Simulation summary

| Compound | System | Functional | Remark | Thermodynamic threshold energy at 0 K [eV] |
|---|---|---|---|---|
| the gas-phase dissociative electron attachment e⁻ + MnH → Mn + H⁻ | - | r2SCAN-D4//ωB97X-D3(BJ) | not checked against measurements; a ground state's spin is unsure | 1.35 |
| the gas-phase dissociative ionization e⁻ + Rh(CO)(NH3) → Rh(CO) + NH3⁺ + 2 e⁻ | - | B2GP-PLYP-D3(BJ)//ωB97X-D3(BJ) | not checked against measurements | 11.49 |
| gas-phase dissociative electron attachment e⁻ + As(iPr)Cl2 → As(iPr)Cl + Cl⁻ | - | r2SCAN-D4//ωB97X-D3(BJ) | not checked against measurements | -0.23 |
| the gas-phase dissociative ionization e⁻ + MoMe(CO)2 → MoMe(CO) + CO⁺ + 2 e⁻ | - | CCSD(T)//ωB97X-D3(BJ) | not checked against measurements; some of this molecule's thresholds have a large triples correction | 15.66 |
| ionizing electron–BH3(AsH3) collision producing BH3 + AsH3⁺ + 2e in the gas phase | - | CCSD(T)//ωB97X-D3(BJ) | not checked against measurements | 10.30 |
| gas-phase dissociative electron attachment e⁻ + SiH(OEt) → Si(OEt)⁻ + H | - | CCSD(T)//ωB97X-D3(BJ) | not checked against measurements | 2.74 |
| gas-phase dissociative electron attachment e⁻ + Cu(OH)(dmap) → Cu(dmap)⁻ + OH | dmap: 1-dimethylamino-2-propoxo | ωB97M-V//ωB97X-D3(BJ) | not checked against measurements | 2.91 |
| the gas-phase dissociative electron attachment e⁻ + ZrCpCl2 → ZrCpCl + Cl⁻ | - | CCSD(T)//ωB97X-D3(BJ) | not checked against measurements | 1.62 |
| the gas-phase dissociative ionization e⁻ + SiCl3(OAc) → SiCl3 + OAc⁺ (rearranged) + 2 e⁻ | - | ωB97M-V//ωB97X-D3(BJ) | not checked against measurements | 12.70 |
| gas-phase dissociative ionization e⁻ + GaMe(NCO) → GaMe + NCO⁺ + 2 e⁻ | - | r2SCAN-D4//ωB97X-D3(BJ) | not checked against measurements | 14.75 |
| ionizing electron–RuF2(OH) collision producing RuF2 + OH⁺ + 2e in the gas phase | - | PBE0-D3(BJ)//ωB97X-D3(BJ) | not checked against measurements | 15.38 |
| gas-phase SiH⁺ production via e⁻ + SiH(CF3) → SiH⁺ + CF3 + 2e⁻ | - | B2GP-PLYP-D3(BJ)//ωB97X-D3(BJ) | not checked against measurements | 10.80 |
| ion-pair production in the gas phase (e + LuI2 → LuI⁺ + I⁻ + e) | - | ωB97M-V//ωB97X-D3(BJ) | not checked against measurements | 7.10 |
| the gas-phase dissociative ionization e⁻ + MnCpF → MnCp + F⁺ + 2 e⁻ | - | B2GP-PLYP-D3(BJ)//ωB97X-D3(BJ) | not checked against measurements | 22.81 |
| ionizing electron–Ru(CO)4(PF3) collision producing Ru(CO)3(PF3) + CO⁺ + 2e in the gas phase | - | r2SCAN-D4//ωB97X-D3(BJ) | not checked against measurements | 15.46 |
| gas-phase CF3⁺ production via e⁻ + CF3OCH3 → CF3⁺ + OCH3 + 2e⁻ | parent molecule: methyl trifluoromethyl ether | PBE0-D3(BJ)//ωB97X-D3(BJ) | - | 13.29 |
| dissociative (e,2e) reaction of gas-phase LiI leading to I⁺ and atomic Li | - | r2SCAN-D4//ωB97X-D3(BJ) | not checked against measurements | 13.85 |
| loss of H⁻ from TaHCl4 on gas-phase electron attachment to leave neutral TaCl4 | - | r2SCAN-D4//ωB97X-D3(BJ) | not checked against measurements | 1.81 |
| dipolar dissociation (DD) channel e⁻ + HfCl3(OSiH3) → [SiH3O]⁻ + [HfCl3]⁺ + e⁻ (gas phase) | - | ωB97M-V//ωB97X-D3(BJ) | not checked against measurements | 10.69 |
| gas-phase ion-pair formation e⁻ + AlMe(OiPr) → Al(OiPr)⁺ + CH3⁻ + e⁻ | - | PBE0-D3(BJ)//ωB97X-D3(BJ) | not checked against measurements | 10.02 |
| gas-phase dissociative ionization e⁻ + iPrOH → iPr + OH⁺ + 2 e⁻ | parent molecule: isopropanol | ωB97M-V//ωB97X-D3(BJ) | - | 16.98 |
| Hf(OH)2⁺ + O + 2e⁻ channel in electron ionization of gaseous HfO(OH)2 | - | PBE0-D3(BJ)//ωB97X-D3(BJ) | not checked against measurements | 13.27 |
| gas-phase dissociative ionization e⁻ + n-C3F7OCF=CF2 → CF2CFOCF2CF2 + CF3⁺ + 2 e⁻ | parent molecule: perfluoro(propyl vinyl ether) | r2SCAN-D4//ωB97X-D3(BJ) | - | 12.71 |
| gas-phase dissociative electron attachment e⁻ + BMe(OH2) → B(OH2) + CH3⁻ | - | B2GP-PLYP-D3(BJ)//ωB97X-D3(BJ) | not checked against measurements | 3.90 |
| process ZrH3Cl(g) + e⁻ → ZrH3(g) + Cl⁺(g) + 2e⁻ | - | CCSD(T)//ωB97X-D3(BJ) | not checked against measurements | 18.20 |
| CF2⁺ + Br + 2e⁻ channel in electron ionization of gaseous CF2Br | - | PBE0-D3(BJ)//ωB97X-D3(BJ) | not checked against measurements | 12.85 |
| gas-phase ion-pair formation e⁻ + Cu(OMe)2 → Cu(OMe)⁻ + OCH3⁺ (rearranged) + e⁻ | - | r2SCAN-D4//ωB97X-D3(BJ) | not checked against measurements; the double hybrid and the other functionals disagree | 9.22 |
| gas-phase BCl(OH)⁺ production via e⁻ + BCl(OH)2 → BCl(OH)⁺ + OH + 2e⁻ | - | r2SCAN-D4//ωB97X-D3(BJ) | not checked against measurements | 13.24 |
| WCl3(OH)⁺ + Cl + 2e⁻ channel in electron ionization of gaseous WCl4(OH) | - | PBE0-D3(BJ)//ωB97X-D3(BJ) | not checked against measurements | 10.83 |
| gas-phase ion-pair formation e⁻ + SnMe2Br2 → SnMeBr2⁻ + CH3⁺ + e⁻ | - | B2GP-PLYP-D3(BJ)//ωB97X-D3(BJ) | not checked against measurements | 9.38 |
| gas-phase DEA pathway of C2F3Cl with CFCl⁻ as the ionic fragment and CF2 as the neutral fragment | parent molecule: chlorotrifluoroethylene | r2SCAN-D4//ωB97X-D3(BJ) | not checked against measurements | 2.48 |
| ZnBr⁺ + Br + 2e⁻ channel in electron ionization of gaseous ZnBr2 | - | B2GP-PLYP-D3(BJ)//ωB97X-D3(BJ) | not checked against measurements | 12.44 |